[r2SCAN meta-GGA] Sr₂BiSbO₆ [R3̄, no. 148]: heat of formation = -2.2 eV atom⁻¹
[GW (G0W0 from r2SCAN)] CsScCdF₆ [P312, no. 149]: theoretical Eg = 8.9 eV
[LDA (VWN)] PtSnTe₃S [P3m1, no. 156]: density of states within about 0.2 eV of the Fermi energy = 0.400 states/eV per atom
[r2SCAN+D3(BJ)] SnPt₂S₄Se₂ [P3m1, no. 156], -1.5% [11̄00] uniaxial strain (remark: without LO-TO splitting): maximum zone-center phonon frequency (no LO-TO splitting) = 349 cm^-1